Compound & System & Method & Remark & Imaginary frequency of B with host atoms frozen, lowest of three modes [cm-1] & Intermediate of the three vibrational eigenfrequencies of the B atom in a static host [cm-1] & Highest of the three B vibrational frequencies with host atoms fixed [cm-1] \\
\hline
excess boron atom in a-Ti$_{35}$Al$_{15}$N$_{50}$ & in one cell, at the highest saddle of the easiest endless path, with nearby atoms N 1.43, N 1.44, Ti 2.23, Ti 2.33, Ti 2.53 Å away & r²SCAN & a learned potential made the glass & 148 & 587 & 1014 \\